Computed values

Q: What does revPBE+D3(BJ) give for the (0001) surface of Mg3Cd in P63/mmc (12.7 Å film) (remark: doubtful: it includes the strain energy of another functional's geometry)?
A: The E_surf is 0.93 J/m^2.

Task: estimate the r2SCAN meta-GGA result for a (11-20)-oriented Cd2SeTe surface in P3m1 (9.1 Å film) (remark: doubtful: it includes the strain energy of another functional's geometry).
Answer: E_surf 0.24 J/m^2

Q: What does SevenNet-0 (machine-learned potential) give for the (010) surface of Ti2CuAl3 in Cm (7.7 Å film)?
A: The E_surf is 1.56 J/m^2.

Task: estimate the EAM (force field) result for a (10-10)-oriented hcp Ru surface (4.6 Å film).
Answer: E_surf 2.93 J/m^2

Q: What does DFT (PBEsol) give for a (110)-oriented BN surface in F-43m (5.1 Å film)?
A: The E_surf is 3.06 J/m^2.

Q: What does MACE-MPA-0 (machine-learned potential) give for a (100)-oriented Nb2As3P surface in C2/m (4.6 Å film)?
A: The E_surf is 0.94 J/m^2.

Task: estimate the MACE-MPA-0 (machine-learned potential) result for the (11-20) surface of Li2IrReO6 in R-3 (10.3 Å film).
Answer: E_surf 0.94 J/m^2

Task: estimate the r2SCAN meta-GGA result for a (10-11)-oriented Cu2Al3 surface in P-3m1 (8.8 Å film) (remark: doubtful: it includes the strain energy of another functional's geometry).
Answer: E_surf 1.16 J/m^2

Q: What does revPBE give for the (001) surface of rock-salt HfN in Fm-3m (6.8 Å film) (remark: doubtful: it includes the strain energy of another functional's geometry)?
A: The E_surf is 1.36 J/m^2.

Q: What does DFT (PBEsol) give for a (100)-oriented α-WO3 surface in P4/ncc (10.5 Å film)?
A: The E_surf is 0.91 J/m^2.

Q: What does PET-OMat-S (machine-learned potential) give for a (100)-oriented InGa2Bi3 surface in I-4m2 (9.3 Å film)?
A: The E_surf is 0.28 J/m^2.

Q: What does PET-OMat-S+D3(BJ) (machine-learned potential) give for a (11-20)-oriented HgZnO2 surface in P3m1 (6.7 Å film)?
A: The E_surf is 0.57 J/m^2.

Q: What does PET-OMat-S+D3(BJ) (machine-learned potential) give for the (010) surface of In3AlGaN2As3 in Cm (5.8 Å film)?
A: The E_surf is 0.81 J/m^2.

Task: estimate the PBE+D4 result for the (0001) surface of α-Ga2O3 in R-3c (11.2 Å film) (remark: doubtful: it includes the strain energy of another functional's geometry).
Answer: E_surf 1.44 J/m^2

Q: What does DFT (PBE) give for a (100)-oriented MnFeGaBi surface in Pmn21 (4.1 Å film) (remark: doubtful: it includes the strain energy of another functional's geometry)?
A: The E_surf is 0.75 J/m^2.

Task: estimate the DFT (PBE) result for a (010)-oriented Ge2N2O surface in Cmc21 (11.7 Å film).
Answer: E_surf 1.44 J/m^2